Crystal & System & Theory & Remark & Result \\
\hline
the 180° domain wall on (21-30) in wurtzite BN & an IDB* with a kink every 2½ cells, whose step moves those kinks, at -2% biaxial strain across the polar axis & r²SCAN & not checked against measurements & domain wall energy density 994.3 mJ/m²; domain-wall migration barrier per unit area 653.3 mJ/m²; ΔP (across the wall) 439.2 μC/cm² \\
(10-10) 180° domain wall in wurtzite Al0.574Zn0.213Hf0.213N & IDB* (zigzag) domain wall, one random supercell of 216 sites, no configurational averaging & r2SCAN+rVV10 & not checked against measurements & domain wall energy density 204 mJ/m²; mean E_b for domain wall motion by one step, wall kept flat 286 mJ/m² \\
180-degree domain wall on (11-20) in R3c-phase Li0.909Na0.091NbO3 & the Y wall, one random arrangement of 220 sites & r2SCAN on r2SCAN+rVV10 geometries & not checked against measurements & domain wall energy density 173 mJ/m²; mean E_b for domain wall motion by one step, wall kept flat 29 mJ/m² \\
(10-10) 180° domain wall in wurtzite GaN & zigzag-type domain wall, IDB* configuration, strained biaxially by +2% transverse to the polar axis & LDA on r2SCAN+rVV10 geometries & not checked against measurements & domain wall energy density 308.3 mJ/m²; domain-wall migration barrier per unit area 483.4 mJ/m² \\